With RPBE + dilute-defect thermodynamics, we obtain for Al₂Ti (Cmmm) (0.2 at.% Al excess, a < b) (remark: the same calculation in r2SCAN missed its lab check on diffusion in compounds; a lower path may exist) a total effective activation energy along b for diffusion by vacancy pairs (divacancies) at 300 °C, formation plus migration of 3.74 eV and a Q_eff for Ti interstitial-mediated diffusion, ∥ b, 300 °C (E_f + Em) of 6.71 eV. With r2SCAN meta-GGA, we obtain for an O atom (bonded to 1 In, 2 Ga and 1 Zn; 2.73 Å from the defect) at an O vacancy holding two H (charge 0; as two H on metals; the missing O was bonded to 2 In, 1 Ga and 1 Zn; nearest metals In at 2.1 Å, Zn at 2.2 Å, Ga at 2.3 Å, In at 2.6 Å and Zn at 3.0 Å) in amorphous InGaZnO4 (remark: not checked against measurements; a learned potential made the glass; with the core hole its sign may differ) an O 1s binding energy shift without final-state effects, relative to the O average in the defect-free film of 0.08 eV and an O 1s BE shift (initial state only, same atom, defective minus pristine) of 0.18 eV.